{"formula": "TiPtNiZn", "sg": "I-4m2, tetragonal", "xc": "PBEsol", "remark": "without LO-TO splitting", "highest zone-center phonon frequency [cm⁻¹]": 280}
{"formula": "RuPdGa2", "sg": "P4/mmm", "xc": "PET-MAD-S 1.6 (machine-learned potential)", "remark": "without LO-TO splitting", "highest zone-center phonon frequency [cm⁻¹]": 240}
{"formula": "MgTi4Rh5", "sg": "P4/mmm", "xc": "PBEsol", "remark": "without LO-TO splitting", "highest zone-center phonon frequency [cm⁻¹]": 335}
{"formula": "Ti4CrN5", "sg": "I4/mmm", "xc": "MACE-MPA-0 (machine-learned potential)", "remark": "not the ground state; without LO-TO splitting", "highest zone-center phonon frequency [cm⁻¹]": 520}
{"formula": "Ba2Pt6AlP", "sg": "R-3m", "xc": "PBEsol", "remark": "without LO-TO splitting", "highest zone-center phonon frequency [cm⁻¹]": 422}
{"formula": "Cd4ZnSeTe4", "sg": "I-4m2, tetragonal", "xc": "Stillinger-Weber (force field)", "remark": "without LO-TO splitting", "highest zone-center phonon frequency [cm⁻¹]": 260}
{"formula": "Mg3IrAu2", "sg": "P4/mmm", "xc": "PBEsol", "remark": "without LO-TO splitting", "highest zone-center phonon frequency [cm⁻¹]": 322}
{"formula": "Pd7Ag2", "sg": "P-31m", "xc": "PBEsol", "remark": "without LO-TO splitting", "highest zone-center phonon frequency [cm⁻¹]": 198}
{"formula": "Rh4CoGa5", "sg": "P4/mmm, tetragonal", "xc": "PET-OMat-S (machine-learned potential)", "remark": "without LO-TO splitting", "highest zone-center phonon frequency [cm⁻¹]": 232}
{"formula": "YGeS", "sg": "I4/mmm, tetragonal", "xc": "PET-OMat-S (machine-learned potential)", "remark": "without LO-TO splitting", "highest zone-center phonon frequency [cm⁻¹]": 268}
{"formula": "Ta8Zn", "sg": "I4/mmm, tetragonal", "xc": "PET-OMat-S (machine-learned potential)", "remark": "without LO-TO splitting", "highest zone-center phonon frequency [cm⁻¹]": 175}
{"formula": "Sc2Ti2CBi2", "sg": "I4/mmm, tetragonal", "xc": "PET-MAD-S 1.6 (machine-learned potential)", "remark": "without LO-TO splitting", "highest zone-center phonon frequency [cm⁻¹]": 575}